At the HSE06 (partly with r2SCAN force constants) + T-matrix and Boltzmann transport level, Cu on C's site in 4H-SiC (space group P63mc) (4H polytype, quasi-cubic (k) C site, charge +3, Cu relaxed off the site, no free-carrier scattering, averaged over directions) (remark: the same calculation in r2SCAN missed its lab check on dopants that give free carriers; the defect's scattering is probably a little low; may not be converged in the phonon mesh; rough, as it's largely extrapolated to long waves; from a small supercell, whose images affect the defect strongly) shows a κph (T = 300 K, n_def = 1 × 10²¹ cm⁻³) of 48.6 W/m·K.